Calculated properties

When a Si vacancy with added 2 H near the interface of pseudomorphic Si0.75Ge0.25 on Si(001) (3.4 Å into the Si from interface 1) is calculated with HISS (remark: one site in one model; not checked against measurements), the passivation energy gain relative to 2 free H atoms (positive = bound), for charge +2 both with and without the added atoms is 6.14 eV, the passivation energy gain relative to 2 free H atoms (positive = bound), for charge +1 both with and without the added atoms is 6.36 eV, the passivation energy gain relative to 2 free H atoms (positive = bound), for charge -1 both with and without the added atoms is 6.38 eV, the passivation energy gain relative to 2 free H atoms (positive = bound), for charge -2 both with and without the added atoms is 5.99 eV, the E_b relative to 2 isolated H atoms (E_b > 0 if bound), E_F at the valence band maximum of Si₀.₇₅Ge₀.₂₅ is 6.36 eV and the energy released on binding 2 free H atoms, E_F = E_CBM of Si₀.₇₅Ge₀.₂₅ is 6.14 eV.
When O vacancy with 2 added H atoms near the amorphous HfO₂/amorphous InGa₃Zn₂O₈ interface (at a depth of 0.7 Å in amorphous InGa₃Zn₂O₈ from interface 1) is calculated with HISS (remark: one site in one model; not checked against measurements), the passivation energy gain relative to 2 free H atoms (positive = bound), for charge 0 both with and without the added atoms is 3.99 eV.
We ran HSE06+D3(BJ) on an O vacancy with added 2 H near the interface of amorphous HfO2 on monolayer WS2 (1.1 Å into the amorphous HfO2 from interface 1) (remark: one site in one model; the defect moves or rebonds away from this site; a lower structure may be missing; the passivant doesn't stay bonded at the defect; not checked against measurements) and found that its binding energy (positive if bound) relative to 2 free H atoms (Fermi level at the VBM of monolayer WS2) is 7.86 eV and its binding energy (positive if bound) relative to 2 free H atoms (Fermi level at mid-gap of monolayer WS2) is 5.79 eV.